1. (100) B$_4$MoV$_2$ surface [Immm], 6.0 Å thin film: DFT-HSE06 calculated VBM–CBM gap 0.00 eV
2. (11$\bar{2}$0) AlAuNb surface [P$\bar{6}$m2], 13.1 Å thin film: DFT-HSE06 calculated VBM–CBM gap 0.00 eV
3. B$_2$Mo$_2$V [P4/mbm]: DFT-HSE06 calculated VBM–CBM gap 0.00 eV
4. (11$\bar{2}$0) ordered Mg$_{0.25}$Hg$_{0.5}$Zn$_{0.25}$Te surface [R3m], 11.3 Å thin film: DFT-HSE06 calculated VBM–CBM gap 1.65 eV
5. AsCoMg [Pnma]: DFT-HSE06 calculated VBM–CBM gap 0.00 eV
6. TaNb2W3 [P4/mmm], (110) surface, 9.1 Å film: HISS+SOC calculated VBM–CBM gap 0.00 eV
7. Ba2Y2Bi2S [I4/mmm], (100) surface, 7.7 Å film: HSE12s calculated VBM–CBM gap 0.00 eV
8. (110) F$_6$Fr$_2$InNa surface [Fm$\bar{3}$m], 12.7 Å thin film: DFT-HSE06 calculated VBM–CBM gap 6.79 eV
9. (010) GeZr surface [Cmcm], 15.1 Å thin film: HSEsol+SOC calculated VBM–CBM gap 0.00 eV; vs observed: bulk GeZr (Pnma): band gap = 0 eV (metallic, no gap)
10. Ta5Nb2 [I4/mmm], (101) surface, 9.7 Å film: r2SCAN+SOC calculated VBM–CBM gap 0.00 eV
11. Ag$_3$Mg$_2$Sc$_2$ [R$\bar{3}$m]: DFT-HSE06 calculated VBM–CBM gap 0.00 eV
12. (001) GeO$_4$Ra$_2$ surface [I4/mmm], 6.7 Å thin film: HSE12s calculated VBM–CBM gap 3.00 eV
13. (110) L21 Co$_2$GeTi surface, 8.2 Å thin film: PBEsol+DMFT calculated VBM–CBM gap 0.00 eV
14. (11$\bar{2}$0) CoRh$_2$Ru surface [R$\bar{3}$m], 7.9 Å thin film: vdW-DF calculated VBM–CBM gap 0.00 eV
15. (0001) La$_2$Y$_3$ surface [R$\bar{3}$m], 14.5 Å thin film: DFT-PBEsol calculated VBM–CBM gap 0.00 eV
16. (110) AuGaZr surface [F$\bar{4}$3m], 8.8 Å thin film: HISS+SOC (remark: doubtful: so small a gap may close between the k-points) calculated VBM–CBM gap 0.05 eV
17. (11$\bar{2}$0) ordered Hf$_{0.5}$Ti$_{0.5}$Pd$_2$Al surface [P$\bar{6}$m2], 4.2 Å thin film: HISS calculated VBM–CBM gap 0.00 eV
18. ordered Cd$_{0.8}$Zn$_{0.2}$S$_{0.2}$Te$_{0.8}$ [C2]: DFT-PBEsol calculated VBM–CBM gap 0.58 eV
19. W2Mo2Co [Cm]: HISS calculated VBM–CBM gap 0.00 eV
20. LaAg2Zn2 [I4/mmm], (100) surface, 6.4 Å film: DFT-HSE06 calculated VBM–CBM gap 0.00 eV
21. As$_3$Ga$_6$P$_2$Sb [Pmm2]: r2SCAN+SOC calculated VBM–CBM gap 0.68 eV
22. Ag$_2$F$_6$GaPd [P$\bar{1}$]: DFT-HSE06 calculated VBM–CBM gap 0.00 eV
23. (101) PdSe surface [P4$_2$/mmc], 6.3 Å thin film: v2-sregTM calculated VBM–CBM gap 0.36 eV; vs observed: PdSe (B34, P42/m): band gap = 0.2 eV (polycrystal, thermal gap, n-type)
24. NiPtSc$_2$Se$_7$ [Imma]: HSEsol calculated VBM–CBM gap 0.00 eV